Within r2SCAN, an In atom (neighbours O at 2.04, 2.08, 2.08 and 2.09 Å; nearest metal In at 3.12 Å; 2.55 Å from the defect) at interstitial H (charge +1; as a hydroxyl; nearest metals Zn at 2.4 Å, In at 2.6 Å, Ga at 2.6 Å, In at 2.8 Å and In at 2.9 Å) in non-crystalline InGaZnO4 formed by cooling at 270 kelvin per picosecond (remark: not checked against measurements; a learned potential made the glass; without the cell's charged background, about 0.2 eV higher per unit of positive charge; with the core hole its sign may differ) is found to have an initial-state ΔBE(In 1s) vs. the In mean in the defect-free film of 0.53 eV and an initial-state ΔBE(In 1s) vs. the same atom without the defect of 0.51 eV.
Within r2SCAN, an In atom (neighbours O at 2.13, 2.14, 2.16 and 2.18 Å; H at 1.77 Å; nearest metal In at 3.18 Å; 1.77 Å from the defect) at interstitial H (charge -1; as H on metal; nearest metals In at 1.8 Å, In at 2.0 Å, Ga at 3.3 Å, Ga at 3.4 Å and Ga at 3.5 Å) in amorphous InGaO_x (In/Ga = 3/1) (remark: not checked against measurements; a learned potential made the glass; usually not the lowest form at this charge; includes a lasting rearrangement of the glass; without the cell's charged background, about 0.2 eV higher per unit of positive charge; with the core hole its sign may differ) is found to have an initial-state ΔBE(In 1s) vs. the In mean in the defect-free film of 0.03 eV and an initial-state ΔBE(In 1s) vs. the same atom without the defect of -0.17 eV.
An In atom (bonded to 5 O; to 6 O without the defect; 2.89 Å from the defect) at interstitial H (charge -1; as H on metal; nearest metals In at 1.8 Å, In at 2.5 Å, In at 2.9 Å, Zn at 3.3 Å and Zn at 3.5 Å) in a-In–Ga–Zn–O with cation ratio In:Ga:Zn = 4:1:1 was studied in r2SCAN (remark: not checked against measurements; a learned potential made the glass; usually not the lowest form at this charge; includes a lasting rearrangement of the glass; without the cell's charged background, about 0.2 eV higher per unit of positive charge; with the core hole its sign may differ), where its initial-state ΔBE(In 1s) vs. the In mean in the defect-free film equals -0.11 eV and its initial-state ΔBE(In 1s) vs. the same atom without the defect equals 0.05 eV.